{"compound": "BaBi2Se4", "space_group": "Cmcm", "method": "r2SCAN+rVV10", "n(Ba 5p) per atom summed over filled states": 6.0, "centroid of the occupied Ba 5p PDOS (E_VBM = 0) [eV]": -12.51, "n(Bi 6s) per atom summed over filled states": 2.0, "centroid of the occupied Bi 6s PDOS (E_VBM = 0) [eV]": -10.14, "n(Bi 6p) per atom summed over filled states": 2.3, "n(Se 4p) per atom summed over filled states": 4.8}
{"compound": "Y12Ni6In", "space_group": "Im-3, #204", "method": "DFT-r2SCAN", "n(In 5p) per atom summed over filled states": 2.7, "centroid of the occupied In 5p PDOS (E_F = 0) [eV]": -1.46}
{"compound": "TlSn2Cl6", "space_group": "C2/m", "method": "r2SCAN+rVV10", "n(Cl 3p) per atom summed over filled states": 5.4, "centroid of the occupied Cl 3p PDOS (E_F = 0) [eV]": -3.18}
{"compound": "SrCaCuS3", "space_group": "Cmcm", "method": "DFT-r2SCAN", "n(Cu 3d) per atom summed over filled states": 9.6, "centroid of the occupied Cu 3d PDOS (E_F = 0) [eV]": -2.47, "n(S 3p) per atom summed over filled states": 5.2, "centroid of the occupied S 3p PDOS (E_F = 0) [eV]": -2.17}
{"compound": "KC4O2F2", "space_group": "P2/c, #13", "method": "DFT-r2SCAN", "n(K 3p) per atom summed over filled states": 6.0, "centroid of the occupied K 3p PDOS (E_VBM = 0) [eV]": -11.51, "n(C 2p) per atom summed over filled states": 2.3, "centroid of the occupied C 2p PDOS (E_VBM = 0) [eV]": -5.74, "n(O 2p) per atom summed over filled states": 4.8, "centroid of the occupied O 2p PDOS (E_VBM = 0) [eV]": -2.76}
{"compound": "C4H12Cl3N4O2Rh", "space_group": "P-1, #2", "method": "r2SCAN+rVV10", "n(N 2p) per atom summed over filled states": 3.8, "centroid of the occupied N 2p PDOS (E_VBM = 0) [eV]": -6.09, "n(H 1s) per atom summed over filled states": 0.5, "centroid of the occupied H 1s PDOS (E_VBM = 0) [eV]": -6.21, "n(Cl 3p) per atom summed over filled states": 5.6, "centroid of the occupied Cl 3p PDOS (E_VBM = 0) [eV]": -1.70}
{"compound": "LaRh2SbP", "space_group": "P4/nmm", "method": "DFT-r2SCAN", "n(Sb 5s) per atom summed over filled states": 1.5, "centroid of the occupied Sb 5s PDOS (E_F = 0) [eV]": -10.26, "n(Sb 5p) per atom summed over filled states": 3.3, "centroid of the occupied Sb 5p PDOS (E_F = 0) [eV]": -3.83, "n(P 3p) per atom summed over filled states": 3.5, "centroid of the occupied P 3p PDOS (E_F = 0) [eV]": -4.11}
{"compound": "NaFeW2O8", "space_group": "P2/c, #13", "method": "r2SCAN+U", "n(Fe 3d) per atom summed over filled states": 5.6, "centroid of the occupied Fe 3d PDOS (E_VBM = 0) [eV]": -5.62, "n(W 5d) per atom summed over filled states": 3.0, "centroid of the occupied W 5d PDOS (E_VBM = 0) [eV]": -4.03, "n(O 2p) per atom summed over filled states": 4.9, "centroid of the occupied O 2p PDOS (E_VBM = 0) [eV]": -2.48}
{"compound": "Ag5MnTe6", "space_group": "C2/m", "method": "r2SCAN+rVV10", "n(Te 5p) per atom summed over filled states": 4.6, "centroid of the occupied Te 5p PDOS (E_F = 0) [eV]": -2.92}
{"compound": "NaPaGeO5", "space_group": "C2/c, #15", "method": "DFT-r2SCAN", "n(Ge 4p) per atom summed over filled states": 0.9, "centroid of the occupied Ge 4p PDOS (E_VBM = 0) [eV]": -3.63, "n(O 2p) per atom summed over filled states": 4.8, "centroid of the occupied O 2p PDOS (E_VBM = 0) [eV]": -1.90}
{"compound": "CaLaAuGa", "space_group": "F-43m, #216", "method": "DFT-r2SCAN", "n(La 5d) per atom summed over filled states": 2.4, "centroid of the occupied La 5d PDOS (E_F = 0) [eV]": -2.16, "n(La 4f) per atom summed over filled states": 0.2, "centroid of the occupied La 4f PDOS (E_F = 0) [eV]": -1.60, "n(Au 5d) per atom summed over filled states": 9.7, "centroid of the occupied Au 5d PDOS (E_F = 0) [eV]": -4.54}
{"compound": "Cd2ZnS3", "space_group": "Imm2", "method": "DFT-r2SCAN", "n(Cd 4d) per atom summed over filled states": 10, "centroid of the occupied Cd 4d PDOS (E_VBM = 0) [eV]": -7.65, "n(Zn 3d) per atom summed over filled states": 10, "centroid of the occupied Zn 3d PDOS (E_VBM = 0) [eV]": -5.99, "n(S 3p) per atom summed over filled states": 5.2, "centroid of the occupied S 3p PDOS (E_VBM = 0) [eV]": -2.19}
{"compound": "C8H7N3O3S", "space_group": "P-1, #2", "method": "r2SCAN+rVV10", "n(C 2p) per atom summed over filled states": 2.8, "centroid of the occupied C 2p PDOS (E_VBM = 0) [eV]": -4.45, "n(H 1s) per atom summed over filled states": 0.7, "centroid of the occupied H 1s PDOS (E_VBM = 0) [eV]": -4.98, "n(O 2p) per atom summed over filled states": 4.7, "centroid of the occupied O 2p PDOS (E_VBM = 0) [eV]": -3.46}
{"compound": "LaYH2Cl4", "space_group": "P-6m2, #187", "method": "r2SCAN+rVV10", "n(La 5d) per atom summed over filled states": 1.8, "n(La 4f) per atom summed over filled states": 0.2, "centroid of the occupied La 4f PDOS (E_VBM = 0) [eV]": -1.36, "n(Y 4d) per atom summed over filled states": 1.7, "n(H 1s) per atom summed over filled states": 1.1, "centroid of the occupied H 1s PDOS (E_VBM = 0) [eV]": -1.40}
{"compound": "KCaBO3", "space_group": "C2/m, #12", "method": "DFT-r2SCAN", "n(K 3p) per atom summed over filled states": 5.9, "centroid of the occupied K 3p PDOS (E_VBM = 0) [eV]": -12.15, "n(B 2p) per atom summed over filled states": 1.1, "centroid of the occupied B 2p PDOS (E_VBM = 0) [eV]": -3.83, "n(O 2p) per atom summed over filled states": 5.1, "centroid of the occupied O 2p PDOS (E_VBM = 0) [eV]": -2.14}
{"compound": "Sc5Cu4Ag", "space_group": "P4/mmm, #123", "method": "DFT-r2SCAN", "n(Sc 3d) per atom summed over filled states": 1.9, "centroid of the occupied Sc 3d PDOS (E_F = 0) [eV]": -1.86, "n(Cu 3d) per atom summed over filled states": 9.7, "centroid of the occupied Cu 3d PDOS (E_F = 0) [eV]": -3.37, "n(Ag 4d) per atom summed over filled states": 9.7, "centroid of the occupied Ag 4d PDOS (E_F = 0) [eV]": -5.38}